Formula & Symmetry & Case & Theory & E$_{vac}$ − E$_F$ [eV] \\
\hline
cubic BiAuZr$_6$ & Pm$\bar{3}$ & (100) facet, terminated by a half-occupied layer of Zr, with Zr$_2$Au beneath & r2SCAN & 3.61 \\